Simulation summary

When monoclinic Na2SnZrS4 (P2/m) is calculated with DFT-r2SCAN, the formation energy per atom is -1.38 eV/atom.
We ran PET-MAD-S 1.6 (machine-learned potential) on tetragonal RbLaF4 (P4/mmm) and found that its formation energy per atom is -4.02 eV/atom.
We ran DFT-PBEsol on orthorhombic ordered CdSe0.75Te0.25 (Pmmm) and found that its formation energy per atom is -0.41 eV/atom.
We ran DFT-PBEsol on cubic LaPdP (F-43m) and found that its formation energy per atom is -1.00 eV/atom.